Calculated properties

## the aqueous cleavage of the Ga-Sb bond of Ga(OH)2(H2O)-SbH2 (a cluster model of GaSb) by HBr, 3 further explicit waters, etchant at 1 mol/L, its parts already together, a path on which the metal first binds the new group
r2SCAN-D4/SMD//B3LYP-D4 results
remark: this method missed its lab check; includes the metal's uptake of water; the metal may hold too few waters
Gibbs free energy of the reactant complex relative to the separated reactants at 25 °C: -31.9 kJ/mol
ΔG of TS1 for Ga-Br bond formation at 25 °C with respect to the separate reactants: -8.5 kJ/mol
G(first intermediate) − G(separated reactants) at 25 °C (intermediate with the bond intact and a new non-water group on the metal): -49.4 kJ/mol
Gibbs free energy of the second transition state (H transfer) relative to the separated reactants at 25 °C: 47.1 kJ/mol
G(INT2) − G(separated reactants) at 25 °C (bond intact, new non-aqua ligand on the metal): 24.5 kJ/mol
Gibbs free energy of TS3 (Ga-Sb bond cleavage) relative to the separated reactants at 25 °C: 29.0 kJ/mol

## Sb_Ni substitutional defect in amorphous Ni50Ta50, averaged over sites
r2SCAN results
remark: not checked against measurements; a learned potential made the glass; some hops end in hardly any well; only 2 sites gave a value; sites were chosen for an easy hop of the host's atom
vacancy exchange barrier with a neighboring Ni vacancy: 1.40 eV

## amorphous In-Ga-Zn-O (In:Ga:Zn = 3:1:1), O atom (bonded to 2 In, 1 Ga and 1 Zn; 3.71 Å from the defect) at interstitial H (charge -1; as a hydroxyl; nearest metals Zn at 2.4 Å, Zn at 2.7 Å, In at 2.7 Å, In at 2.9 Å and In at 2.9 Å)
r2SCAN results
remark: such values missed their lab check; a learned potential made the glass; metals trap two of the electrons, and in HSE06 such forms are almost never as stable as charge +1; includes a lasting rearrangement of the glass
¹⁷O C_Q: 2.56 MHz
asymmetry η_Q of the quadrupole coupling tensor: 0.15

## short-circuited W(110)/Hf0.5Zr0.5O2(001)/W(110) capacitor with a polar Pca2_1 film, 8 cation planes thick, ordered alloy, bcc W strained to fit the film, single domain, polarization counted from cubic fluorite, with Ge in place of all the outermost cations at its top interface, polarized toward the top interface
PBEsol on r2SCAN+rVV10 geometries results
remark: not checked against measurements; an interface reacted
out-of-plane internal field E_int in the film (positive if parallel to the polarization): -0.3 MV/cm

## Ta(NMe2)5 adsorbed on chlorinated monoclinic HfO2(-111), with 2.3 terminal Cl and 6.9 bridging Cl per nm², undissociated, 0.76 molecules/nm²
HSE06-D3//r2SCAN+rVV10 results
remark: not checked against measurements
energy of adsorption, negative when adsorption is favorable: -0.92 eV

## regular O atom near the interface of amorphous SiO2 on rutile SnO2(101), 1.9 Å into the amorphous SiO2 from interface 1, total charge +1, reaction: O-H → H on another O, sought towards the channel's middle
HISS results
remark: one path at one site in one model; a route with other bond changes is lower; not checked against measurements
E_a,fwd: 1.18 eV
activation energy for the reverse reaction, E_a,r: 0.37 eV

## amorphous InGaZnO4, O atom (bonded to 1 Ga and 3 Zn; 3.43 Å from the defect) at an O vacancy with one H 3.4 Å away (charge -1; as H on metal; the missing O was bonded to 3 In and 1 Ga; the metals nearest to the vacant site are Ga at 1.5 Å, Zn at 1.9 Å, Ga at 2.2 Å, Zn at 3.2 Å and Ga at 3.3 Å)
HSE06 on r2SCAN geometries results
remark: such values missed their lab check; a learned potential made the glass; metals trap two of the electrons, and in HSE06 such forms are almost never as stable as charge +1
¹⁷O C_Q: -2.51 MHz

## single-layer ZrS2 stacked on polar single-layer CuGaP2Se6, cells: √3×√3 on 1×1, rotation: 30°, strained to fit: polar layer, its dipole: away from ZrS2, its contact side: without Cu
optB86b-vdW results
remark: not checked against measurements; sensitive to the choice of valence shells
interlayer binding energy: 22.01 meV Å⁻²
interlayer gap Δz between the interfacial atomic planes: 3.050 angstrom

## reaction Rh(MeCp)(chd)(g) + 33/4 CH3OH(g) → Rh(s) + 33/4 CO(g) + 12 CH4(g), chd: 1,3-cyclohexadiene
ωB97M-V with measured sublimation enthalpies results
remark: this method missed its lab check
reaction enthalpy at 298 K: -3.88 eV

## α-cristobalite SiO2(101) with 4.9 single silanols per nm², band of the Si-O stretch of O bonded to Si and Zn (mixed with the Zn-O stretch of O bonded to Si and Zn; one mode per cell) at the reacting site before the step Zn-O-H* + Hf(NMe2)4 → Zn-O-Hf(NMe2)3* + HNMe2 (earlier: ZnMe2 binds at O-H and loses Me as CH4, then H2O replaces the grafted group's Me with OH, releasing CH4), 1.6 nm² cell
r2SCAN+rVV10 results
remark: such values missed their lab check in r2SCAN+rVV10
harm. freq.: 1080 1/cm
ν̃_harm with H replaced by ²H: 1079 1/cm

## gas-phase protolysis Cu(dmap)2 + (CH3)2NNH2 → Cu(CH3N(CH3)NH)(dmap) + Hdmap, Hdmap: 1-dimethylamino-2-propanol, dmap: 1-dimethylamino-2-propoxide
PBE0-D3(BJ)//ωB97X-D3(BJ) results
remark: the same calculation in ωB97M-V missed its lab check on transition metals' reaction enthalpies
ΔH of reaction at 298 K: 80.0 kJ/mol

## H-saturated Si(100)-2×1 (two H per dimer, one on each Si), band of the bend of CH bonded to two C (mixed with the C-C stretch of CH bonded to two C; the highest in wavenumber of 9 such; one mode per cell) at the reacting site after the step Si-H* + SiPh(OMe)3 → Si-SiPh(OMe)2* + MeOH, supercell cross-section 1.2 nm²
r2SCAN+rVV10 results
remark: the product may have lower forms
relative contribution of the named vibration to the band: 73 %

## 2H-aluminum nitride, C_{N}–Sc_{Al} pair, charge +3, C1 symmetry, local vibrational mode: the only one, mainly a stretch of N-C
r2SCAN results
harm. freq.: 1154 1/cm
harmonic LVM frequency (defect carbon as ¹³C instead of ¹²C): 1129 1/cm
harmonic vibrational frequency with one ¹⁴N atom 1.38 Å from the defect's C replaced by ¹⁵N: 1138 1/cm

## surface reaction Al(N(CH3)2)F2(ads) → Al(N(CH3)2)F(ads) + F(ads) on RuAl(110) with Al/Ru termination
optB88-vdW//rev-vdW-DF2 results
remark: this method puts whole depositions too far uphill
reaction energy E_rxn, non-interacting separate adsorbates: 0.66 eV

## HfO2 (polar orthorhombic, No. 29) doped with Ba and W on 6.25% and 6.25% of the cation sites respectively, all stresses relaxed to zero, one SQS model Hf28Ba2W2O64, homogeneous (not domain-wall) switching with polar and spacer layers swapped
r2SCAN+rVV10 results
remark: not checked against measurements
energy of the polarization-reversed state with respect to the starting state, for a fixed dopant arrangement: -10.5 meV per formula unit
ferroelectric polarization P_s along c, half of the total reversal 2P_s: 51.5 μC/cm2

## MgF2(110) surface, ligand transfer F* + Sn(acac)2 → acac* + SnF(acac), which hands acac to a top Mg atom (originally bonded to 5 F), 1.58 nm^2 surface supercell
HSE06-D3(BJ)//r2SCAN+rVV10 results
remark: not checked against measurements
energy of the most stable bound state found, relative to the separated reactants: -2.90 eV
ΔE (most strongly bound state found → separated products): 2.22 eV

## monoclinic zirconia, Al_{Zr}–C_{O} pair, charge +2, at a 3-fold site of O, C1 symmetry, local vibrational mode: the highest of 2, mainly a stretch of O-C
r2SCAN results
remark: its lab check passed, but had no case like this
harmonic isotopic shift Δν relative to ¹²C on ¹³C labeling of the defect's C atom: -28.7 1/cm
harmonic wavenumber shift Δν for ¹⁸O-for-¹⁶O substitution at one oxygen atom 1.34 Å from the defect's carbon: -21.4 1/cm

## zircon-type hafnium silicate, point defect Cu_{Hf}, μ_i = μ_i(pure element) for every species
r2SCAN with HSE06 band edges results
remark: not checked against measurements
defect formation energy E^f for a mid-gap Fermi level: 9.93 eV
most stable charge state with the Fermi level at midgap: -2 e

## bulk solid MnCl2 in R-3m, etch reaction MnCl2(s) + 2 H(Me2amd)(g) → Mn(Me2amd)2(g) + 2 HCl(g) (Me2amd = N,N'-dimethylacetamidinate)
r2SCAN+rVV10 results
overall ΔE per removed atom: 3.35 eV

## In-Zn-O in the amorphous phase (In:Zn at. ratio 1:5), Zn atom (bonded to 4 O; 3.56 Å from the defect) at an O vacancy with one H 2.6 Å away (charge +1; as H on metal; the missing O was bonded to 1 In and 3 Zn; the metals nearest to the vacant site are Zn at 2.4 Å, Zn at 2.6 Å, Zn at 2.7 Å, In at 2.9 Å and Zn at 3.1 Å)
LAK on r2SCAN geometries results
remark: such values missed their lab check; a learned potential made the glass; includes a lasting rearrangement of the glass
electric quadrupole interaction constant C_Q(⁶⁷Zn): 14.5 MHz

## ordered Hf0.5Zr0.5O2 in No. 7, V_{O}–H_{i} pair, O site, 2 Hf + 2 Zr neighbours at a mean 2.19 Å, net moment 1 μB at charge 0 and 0 μB at charge -1, metastable form at charge 0
r2SCAN results
remark: one charge is never the lowest (negative U); the host also self-traps holes; such energies were too low in their lab check
vertical transition energy for radiative hole capture, initial charge state -1: 3.01 eV

## In-Ga-O in the amorphous phase (In:Ga at. ratio 1:5), O atom (bonded to 2 In and 2 Ga; 2.68 Å from the defect) at an O vacancy holding two H (charge 0; as two H on metals; the missing O was bonded to 3 Ga; nearest metals Ga at 2.0 Å, Ga at 2.1 Å, Ga at 2.5 Å, Ga at 3.4 Å and In at 3.5 Å)
r2SCAN results
remark: such values missed their lab check; a learned potential made the glass
¹⁷O C_Q: 2.49 MHz
asymmetry η_Q of the quadrupole coupling tensor: 0.87

## Al(CH3)3 adsorbed on Al-terminated γ-TiAl(110) precovered with 6.6 I per nm², 1.37 nm² cell
rev-vdW-DF2 results
remark: this method missed its lab check on clean surfaces; the surface itself rearranges; may include a further rebuilding of the surface
E_ad (negative = bound): -0.53 eV

## reaction RuCp2* → Ru(Cp)* + (Cp)* on Ru(10-15) precovered with 11.8 H per nm², cell cross-section 1.69 nm^2
harmonic transition-state theory on rev-vdW-DF2 results
remark: this method missed its lab check on clean surfaces' barriers; an adsorbate's ring lies on the surface, and has nearly left its metal; may be too fast, as any rise to the separated fragments isn't counted
log10 of the rate constant of the forward reaction in s⁻¹ at 200 °C: 11.7
log10 of the rate constant of the forward reaction in s⁻¹ at 300 °C: 12.0
log10 of the rate constant of the forward reaction in s⁻¹ at 400 °C: 12.2

## fourth intermediate in the aqueous cleavage of the Si-N bond of Si(NHSiH3)(NH2)2-NH2 (a cluster model of silicon nitride) by H3PO4, 3 further explicit waters, etchant at 1 mol/L, associative path; at this point: adduct
B3LYP-D4/C-PCM results
interatomic distance between Si and O in the new bond: 1.638 angstrom
angle subtended at the central atom by the added group and the leaving group: 92 degrees

## hydrolysis of SiF3–OSi(OH)F2 (a cluster mimicking SiO2) at the Si–O bond promoted by H3PO4(aq), 1 M etchant, 3 more waters treated explicitly, associative channel
ωB97M-V/SMD//B3LYP-D4 results
remark: this method missed its lab check; no saddle was found, so a constrained structure stands in for it
ΔG of TS1 for Si-O bond formation at 25 °C with respect to the separate reactants: 19.1 kJ/mol

## 4H-silicon carbide, point defect Re_{Si}, 4H polytype, charge +1, spin 1, on the quasi-cubic site of Si, about C3v symmetry, nucleus: C with 3 Si at 1.89 to 1.91 Å and 1 Re at 1.97 Å, 1.97 Å from the atom with the most spin, mean of 3 alike
PBEsol on HSE06 geometries results
¹³C Fermi contact term a: -9.11 MHz
dipolar ¹³C hyperfine coupling constant T (A∥ = a_iso + 2T): -0.78 MHz
Voronoi spin population of the atom: 0.065 electrons

## boundary diffusion of W along the commensurate (coincidence) Ir(111)/3C-SiC(111) interface, Si termination, lattices matched 4:3 by surface cells, in-plane rotation 30°, SiC lattice strained to fit by 1.9% and 1.9%
RPBE results
remark: the same calculation in r2SCAN missed its lab check; an idealized interface
relative energy of substitutional W, referenced to the most stable W state there: 0.00 eV
energy of the W_Ir–v_Ir pair above the most favourable W configuration there: 1.21 eV

## alpha-Al2O3 in R-3c, C on O's site next to Ga on Al's site, charge -1, spin 1/2, about C1 symmetry, nucleus: Ga with 1 C at 1.86 Å and 5 O at 1.92 to 2.20 Å, part of the defect, 1.86 Å from the atom with the most spin
HSE06 results
remark: the isotropic part lacks core polarization
gallium-69 hyperfine parameter along the principal axis of weakest coupling: -83.2 MHz
intermediate-magnitude principal value of the ⁶⁹Ga hyperfine tensor: -111 MHz
⁶⁹Ga A-tensor eigenvalue of largest magnitude: -113 MHz

## tetragonal barium titanate, point defect Br_{O}, site 1b, first coordination shell 2 × Ti, average site–Ti distance 2.05 Å
DD-RSH-CAM results
remark: the perfect host is probably unstable at 0 K; this method missed its lab check on levels
zero-phonon energy for hole capture at a centre of charge 0: 3.50 eV
relaxation energy for hole capture in charge state 0: 0.89 eV
mean phonon energy E_ph for capture of a hole by the 0 charge state: 83 meV
lower limit of the Huang-Rhys parameter for hole capture at q = 0: 10.7
classical barrier height E_b for nonradiative h⁺ capture at q = 0: 1.91 eV
peak photon energy emitted if hole capture by the 0 charge state is radiative: 2.61 eV

## decomposition of AlH(CH3)* to AlH* + CH3* on D0₂₃-structured (I4/mmm) ZrAl3(110) with Al termination
rev-vdW-DF2 results
remark: this method missed its lab check
energy barrier for the surface reaction from the adsorbed initial state: 0.54 eV

## neutral Al–N bond hydrolysis in Al(OH)2(H2O)–NHAl(OH)2(H2O) (AlN cluster model) in water, model with 3 extra explicit waters, bond hydrolysis in pure water
PBE0-D3(BJ)/SMD//B3LYP-D4 results
remark: this method missed its lab check; the metal has fewer neighbors than in many solids, so may react far more easily than its film; the metal may hold too few waters; ωB97M-V's barriers on metals are below measured ones; forms with a further bridge, which can be much lower, were left out
activation free energy at 25 °C (largest rise from the reactants or any earlier minimum): 50.9 kJ/mol
per-bond log10 TST rate (rate in s⁻¹) in water alone at T = 25 °C: 3.9